Calculated properties

- thermal ALD of Cu on Cu(111) from [Cu(Me-amd)]2, then O3, then H2, doses: 10 Pa for 2 s then 100 Pa for 10 s then 100 Pa for 10 s, with 5 s purges, Me-amd: N,N'-dimethylacetamidinate: a mean-field microkinetic model on RPBE//rev-vdW-DF2 (worse than guessing on published processes) (remark: this model missed its lab check; the precursor already loosens a ligand as it lands; the model has no sink for the precursor's carbon, so any that stays limits growth; saturation is unsure, as dense layers rebuild the surface; no growth of Cu; that may be false, as this functional puts deposition too far uphill) net growth per cycle (GPC) of Cu at 300 °C 0.00 atoms/nm², net growth per cycle (GPC) of Cu at 400 °C 0.12 atoms/nm²
- CuAu-I ordered InGaAs₂, Hᵢ-V_In pair, In and Ga in alternate (001) planes (the real alloy is mostly random), charge -1, Cs symmetry, atom: the defect's H, with 1 As as neighbours: DFT-r2SCAN (remark: a nearby empty level may soften the modes too much) on-site force constant along the stiffest axis (all other atoms fixed) 17.2 eV/Å², middle eigenvalue of the on-site force-constant matrix with all other atoms held fixed 1.23 eV/Å², on-site IFC (softest axis, other atoms fixed) 0.92 eV/Å²
- amorphous InGaZnO_x (In/Ga/Zn molar ratio 2/1/2), O atom (bonded to 1 In, 1 Ga and 2 Zn; 3.70 Å from the defect) at an O vacancy (charge +2; the missing O was bonded to 2 In and 1 Zn; nearest metals In at 2.2 Å, In at 2.3 Å, Zn at 2.5 Å, Zn at 2.9 Å and Ga at 3.5 Å): DFT-r2SCAN (remark: such values missed their lab check; a learned potential made the glass) C_Q(¹⁷O) -1.11 MHz, electric-field-gradient (EFG) asymmetry η 0.47
- 4H-SiC(0001), with one H on each top Si atom, after replacing 6.1 H per nm² by Cl, 0.98 nm² cell: r²SCAN+rVV10 (remark: from a provisional projection; on the hexagonally stacked one of this polytype's two terraces) mean ICOHP of the intact Si–C back bonds before modification, for surface Si bonded to 1 Cl of the added atoms -7.02 eV, post-modification mean ICOHP of surviving back bonds to C at surface Si bonded to 1 added Cl -7.14 eV
- TiSi2 (space group Cmcm), V migration by the vacancy mechanism, on Ti's site, paired with a vacancy of Ti, axes a < c < b: optB86b-vdW on r²SCAN geometries (remark: not checked against measurements) vacancy–solute binding energy, positive for attraction 0.12 eV
- zircon (ZrSiO₄), N_O-N_O pair, charge -1, spin 1/2, about C1 symmetry, nucleus: N with 1 Si at 1.66 Å and 2 Zr at 2.04 to 2.19 Å, part of the defect, 2.76 Å from the atom with the most spin: DFT-HSE06 (remark: this charge is never the stable one) isotropic part of the nitrogen-14 hyperfine tensor 10.6 MHz, nitrogen-14 anisotropic hyperfine parameter (A∥ − a)/2 6.65 MHz, ¹⁴N quadrupole coupling constant e²qQ/h 1.03 MHz, EFG asymmetry (Vxx − Vyy)/Vzz 0.55, Voronoi spin population of the atom 0.128 electrons, Ns↑ − Ns↓ in the atom's PAW sphere 0.005 electrons
- amorphous In-Ga oxide (In:Ga = 3:1), O atom (neighbours Ga at 1.86 Å (which has 4 O), In at 2.07 Å (6 O), In at 2.09 Å (6 O); 2.92 Å from the defect) at an O vacancy (charge +2; the missing O was bonded to 4 In; nearest metals In at 2.5 Å, In at 2.6 Å, In at 2.7 Å, In at 2.8 Å and Ga at 2.9 Å), 1 eV broadening, energy scale calibrated to ZnO's measured peak: r²SCAN with a full core hole (remark: such values missed their lab check; a learned potential made the glass) O K-edge onset energy (σ = 0.25 Mb) 531.92 eV, spectral centroid Ec of the oxygen K-edge absorption in the range 528 to 548 eV 538.76 eV, O K-edge XANES peak energy (peak 1 of 2) 533.9 eV, position of the 2nd of 2 oxygen K-edge absorption peaks 539.3 eV
- a-Sn-Zn-O (Sn:Zn = 1:1) containing an H_i defect, 155-atom sample no. 5, Fermi level at the conduction band minimum, against ½H2: HSE06 (relaxed in HSE06) (remark: a learned potential made the glass; the activation energy is too high, to judge by measurements on In-Ga-Zn oxides) formation plus migration energy for long-range diffusion, from the lowest-energy site, charge state +1 0.16 eV
- SiH₄* → SiH₃* + H*, Ni/Si-terminated NiSi(111), 1.3 iPr-amd nm⁻² precoverage, 1.54 nm² cell, iPr-amd: N,N'-diisopropylacetamidinate: RPBE//rev-vdW-DF2 (remark: no saddle was found on the path; the clean surface's cell may differ in width; the clean surface's value is doubtful; it binds differently on the clean surface) highest energy along the proposed pathway minus the clean-surface value, both relative to the gas phase 0.69 eV
- amorphous InGaZnO_x (In/Ga/Zn molar ratio 3/2/1), O atom (of a hydroxyl; neighbours Ga at 1.91 Å (which has 4 O), In at 2.34 Å (6 O); H at 0.972 Å; 0.97 Å from the defect) at an O vacancy holding two H (charge +2; as one H on metal and a hydroxyl; the missing O was bonded to 2 In and 1 Ga; nearest metals In at 2.0 Å, In at 2.1 Å, Ga at 2.8 Å, Ga at 3.0 Å and Ga at 3.4 Å): DFT-r2SCAN (remark: such values missed their lab check; a learned potential made the glass; the sign means little, as η is near 1) C_Q(¹⁷O) -5.77 MHz, electric-field-gradient (EFG) asymmetry η 0.99
- an extra Rh atom in amorphous sp²-bonded BN, mean over cells' lowest sites: PBEsol on r²SCAN geometries (remark: not checked against measurements; the glass is a bond-switching model; the guest binds to a flaw of the glass in some cells) ε(0/+) − Ev 0.88 eV, ε(-/0) − Ev 0.97 eV
- Al₂O₃(0001) (α phase, hydroxylated, terminal OH: 5.1 nm⁻², bridging OH: 5.1 nm⁻²), O atom (bonded to H and C, and to Al of the surface; donating an H bond to O) of intact adsorbed MeOH, coverage 0.73 per nm²: PBEsol ΔSCF on r²SCAN+rVV10 geometries (remark: a bond of the surface opens) BE(O 1s) relative to E_vac of the surface prior to adsorption (single-line experimental calibration) 540.03 eV, O 1s BE shift from the substrate signal 3.52 eV